| formula | case | theory | remark | energy difference between substitutional Al and the most stable state of Al there [eV] | energy of the Al–vacancy complex on Ru sites above the most stable Al configuration there [eV] |
|---|---|---|---|---|---|
| Al diffusion along the coincidence-site-lattice interface between Ru(0001) and N-terminated TiN(111) | matched at 16:13 surface cells, rotated by 13.9°, TiN strained by 0.3% and 0.3% | RPBE | the same calculation in r2SCAN missed its lab check; an idealized interface | 0.00 | 0.65 |